1. Li₂Sr₂MgTl₅ (P4/mbm, #127): r2SCAN meta-GGA V/N 26.1 A^3/atom
2. CsCl-type RhBe: r2SCAN meta-GGA V/N 10.6 A^3/atom
3. Mg2MnAs2 (P-3m1): r2SCAN+rVV10 V/N 20.5 A^3/atom
4. MnRuP (P6̄2m, #189): DFT (PBE) V/N 13.2 A^3/atom
5. NaSr₄ (P6₃/mmc, #194): r2SCAN meta-GGA V/N 53.9 A^3/atom
6. Hf₂N₂Se (P6₃/mmc, #194): r2SCAN+rVV10 V/N 14.8 A^3/atom
7. NaBeAlN₂ (P2/m, #10): r2SCAN meta-GGA V/N 10.2 A^3/atom
8. Ir₂PtBe₄ (I4/mmm, #139): r2SCAN+rVV10 V/N 10.5 A^3/atom